Simulation summary

r2SCAN meta-GGA gives Mg<sub>2</sub>NSr<sub>6</sub> (Fm-3m) a number of electrons outside the atoms per formula unit of 0.45. r2SCAN meta-GGA predicts that Ta2BSb (P63/mmc) has an average Bader charge of Ta of 1.31 e, an average Bader charge of B of -1.76 e and an average Bader charge of Sb of -0.86 e.